Simulation summary

| Compound | System | Theory | Remark | Total in-plane IR intensity per cell (both components added) [km/mol] |
|---|---|---|---|---|
| α-cristobalite SiO₂(101) with a single-silanol density of 4.9 nm⁻² | band of the Si-C stretch of CH3 bonded to Si (mixed with the skeletal bend at Si bonded to C, two N and O; one mode per cell) at the reacting site after the step O-H* + SiMe2(NMe2)2 → O-SiMe(NMe2)2* + CH4, in-plane cell area of 1.6 nm² | GGA-PBEsol | not checked against measurements; the product may have lower forms; rough, from few k-points | 170 |
| Si(100)-(2×1), with one H on each dimer atom | band of the Si-H stretch of SiH bonded to three Si (3 modes per cell) at the reacting site before the step Si-H* + Si(nPr)Cl3 → Si-Si(nPr)Cl2* + HCl, 1.2 nm² cell | GGA-PBEsol | not checked against measurements; rough, from few k-points | 56 |